At the DD-RSH-CAM level, the oxygen vacancy in orthorhombic BaNaP3O9 [P2_12_12_1] (Wyckoff position 4a (0.18, 0.69, 0.13)) (remark: further charges may be stable) shows a transition level ε(0/+2) measured from the VBM of 4.82 eV and a transition level ε(0/+2) measured down from the CBM of 5.61 eV. According to DFT (r2SCAN), the (001) face of tetragonal AuCuCaSi2 [I-4m2] (terminated by a half-occupied layer of Ca over Si) has an averaged surface energy E_surf of 1.52 J m-2 and an average tensile surface stress (τ_11 + τ_22)/2 of 0.6 N/m. According to hybrid DFT (HSE06), the (001) face of chalcopyrite MgGeP2 (terminated by a half-occupied layer of P over MgGe, from the bulk band edges) has an EA of 3.80 eV. At the r²SCAN+rVV10 level, the (010) face of monoclinic Ga4BaSe7 [Pc] (terminated by a half-occupied layer of Se over BaGaSe, from the bulk band edges) shows an IP of 5.56 eV. At the r²SCAN with HSE06 band edges level, substitutional manganese on the zirconium site in cubic TiZrBa2O6 [Fm-3m] (remark: further charges may be stable) shows an unpaired-spin count for q = +3 of 4, an unpaired-spin count for q = +2 of 1, an unpaired-spin count for q = 0 of 3, an unpaired-spin count for q = -1 of 4 and an unpaired-spin count for q = -2 of 5. At the hybrid DFT (HSE06) level, a defect pair of substitutional zinc on the gallium site and substitutional carbon on the arsenic site in CuAu-I ordered In0.5Ga0.5As [P-4m2] (ordered mixed crystal) shows a total magnetization for charge state q = -2 of 0 μB. At the hybrid DFT (HSE06) level, the (010) face of orthorhombic CaAlO4B [Ccc2] (terminated by O over Ca, from the bulk band edges) shows an IP of 7.43 eV. According to r²SCAN+U, the (010) face of monoclinic GaMnLa2O6 [P2_1/c] (terminated by 2 O over La) has an outward displacement of the outermost O atoms relative to the slab centre of -0.24 angstrom. At the DFT (r2SCAN) level, the (100) face of orthorhombic WP2 (terminated by a half-occupied layer of WP2 over WP2) shows a WF of 4.17 eV. At the DFT (r2SCAN) level, orthorhombic FeTaP [Pnma] shows an electronic density of states N(E_F) with SO coupling of 0.23 per eV per atom and a spin-orbit-corrected cohesive energy E_coh of 5.90 eV/atom. At the DFT (r2SCAN) level, the (310) face of orthorhombic Ba4B2ON4 [Cmce] (terminated by N over Ba) shows an E − E_VBM of occupied surface states of 0.12 eV, an onset of empty surface states below the bulk CB edge of 1.53 eV and an isotropic part of the surface stress tensor (positive for tension) of 0.2 N/m. According to DFT (r2SCAN), the (111) face of cubic GaCuRh2 [Fm-3m] (terminated by Ga over Rh and, on the other side, terminated by Rh over Cu) has an averaged surface energy E_surf of 2.39 J m-2 and an average tensile surface stress (τ_11 + τ_22)/2 of 1.3 N/m.